{"compound": "NbPdSi", "space_group": "Pnma", "system": "(110) surface plane, film 6.5 angstroms in thickness", "method": "DFT-PBEsol", "vacuum work function [eV]": 4.29}
{"compound": "CaMg5Ga2", "space_group": "Immm", "system": "(010) surface plane, film 12.6 angstroms in thickness", "method": "BLYP", "vacuum work function [eV]": 2.37}
{"compound": "NiCu2Sn4", "space_group": "C2/m", "system": "(001) surface plane, film 10.3 angstroms in thickness", "method": "HSEsol", "vacuum work function [eV]": 4.41}
{"compound": "HfPdSb", "space_group": "Pnma", "system": "(010) surface plane, film 10.9 angstroms in thickness", "method": "r2SCAN+SOC", "vacuum work function [eV]": 4.20}
{"compound": "Cr2PdTe6", "space_group": "P-31m", "system": "nanosheet, 1-layer", "method": "vdW-DF-C09", "vacuum work function [eV]": 5.05}
{"compound": "Y4SiSe3", "space_group": "I4/mmm", "system": "(100) surface plane, film 8.6 angstroms in thickness", "method": "DFT-HSE06", "vacuum work function [eV]": 2.79}
{"compound": "Pt2Ni3Al5", "space_group": "P4/mmm", "system": "(110) surface, 6.3 Å film", "method": "DFT-r2SCAN", "vacuum work function [eV]": 4.85}
{"compound": "Ru2CoNi2Al5", "space_group": "P4mm", "system": "(110) surface plane, film 8.3 angstroms in thickness", "method": "OFR2", "vacuum work function [eV]": 4.81}
{"compound": "Pt6Cu5As", "space_group": "Immm", "system": "(001) surface plane, film 11.8 angstroms in thickness", "method": "BEEF-vdW", "vacuum work function [eV]": 5.28}
{"compound": "Hf3Zr3AuSb2", "space_group": "P-62m", "system": "(10-10) surface plane, film 20.0 angstroms in thickness", "method": "r2SCAN+SOC", "vacuum work function [eV]": 4.01}
{"compound": "Y2NiIn", "space_group": "P4/mmm", "system": "(110) surface plane, film 7.2 angstroms in thickness", "method": "DFT-PBEsol", "vacuum work function [eV]": 3.44}
{"compound": "TaWS3Se", "system": "nanosheet", "method": "DFT (LDA)", "remark": "doubtful", "vacuum work function [eV]": 5.78}
{"compound": "Sr2Pd2Ag", "space_group": "P4/mbm", "system": "(100) surface, 18.5 Å film", "method": "WC", "vacuum work function [eV]": 1.60}
{"compound": "Ni2Cu", "space_group": "C2/c", "system": "(001) surface plane, film 6.1 angstroms in thickness", "method": "HSEsol", "remark": "doubtful: the cells may be in different spin or electronic states, so their differences needn't come from the stated change", "vacuum work function [eV]": 4.38}
{"compound": "Ti5Sn", "space_group": "Cmmm", "system": "(100) surface plane, film 6.0 angstroms in thickness", "method": "DFT-HSE06", "vacuum work function [eV]": 3.80}
{"compound": "SrGa2Al", "space_group": "Pnma", "system": "(001) surface plane, film 11.4 angstroms in thickness", "method": "DFT-r2SCAN", "vacuum work function [eV]": 3.49}
{"compound": "Nb2VC2", "system": "(001) thin film, thickness ≈ 11 Å, indices referred to the ordered cell, Ta substituted for the outermost V", "method": "MS-B86bl", "vacuum work function [eV]": 2.89}
{"compound": "Zr2Ti2C3", "space_group": "C2/m", "system": "(010) surface plane, film 6.5 angstroms in thickness", "method": "DFT-r2SCAN", "vacuum work function [eV]": 3.09}
{"compound": "Ru3CoNiAl5", "space_group": "P4mm", "system": "(110) surface plane, film 4.2 angstroms in thickness", "method": "DFT-PBEsol", "vacuum work function [eV]": 4.77}
{"compound": "Ca3Mg4", "space_group": "P63/m", "system": "(0001) surface, 8.2 Å film", "method": "DFT-r2SCAN", "vacuum work function [eV]": 3.32}
{"compound": "Hf6VAs2", "space_group": "P-62m", "system": "(10-10) surface plane, film 6.4 angstroms in thickness", "method": "DFT-PBEsol", "vacuum work function [eV]": 3.82}
{"compound": "TiAl2", "space_group": "I4_1/amd", "system": "(001) surface plane, film 6.0 angstroms in thickness", "method": "r2SCAN+rVV10", "vacuum work function [eV]": 4.39}
{"compound": "Pt4AuCu", "space_group": "P4/mmm", "system": "(110) surface plane, film 7.8 angstroms in thickness", "method": "DFT-r2SCAN", "vacuum work function [eV]": 5.49}
{"compound": "Cr2AlC", "space_group": "R3m", "system": "(11-20) surface plane, film 8.4 angstroms in thickness", "method": "DFT-PBEsol", "vacuum work function [eV]": 4.14}